First-principles data

1. one Ar atom on unsupported pristine monolayer WSe₂ in the 1H phase: RPBE-D3(0) on r2SCAN+rVV10 geometries (remark: r2SCAN+rVV10 missed its lab check on the few such cases measured; bonds of the sheet break open; new bonds form within the sheet; partly strain, at r2SCAN+rVV10's lattice constant) ΔE (free gas → permeation TS) 10.40 eV
2. one Ne atom on free-standing graphene with a four-atom hole (one C and its three neighbours): r2SCAN+rVV10 (remark: r2SCAN+rVV10 missed its lab check on the few such cases measured) ΔE (free gas → permeation TS) 1.39 eV, Ead at the equilibrium physisorption distance (negative means bound) -0.069 eV, Ea for membrane permeation (from the physisorbed state) 1.46 eV
3. one H2 molecule on free-standing graphene with a divacancy whose 4 rim atoms each carry one H: rev-vdW-DF2 on r2SCAN+rVV10 geometries (remark: r2SCAN+rVV10 missed its lab check on the few such cases measured; partly strain, at r2SCAN+rVV10's lattice constant) ΔE (free gas → permeation TS) 2.46 eV, Ea for membrane permeation (from the physisorbed state) 2.52 eV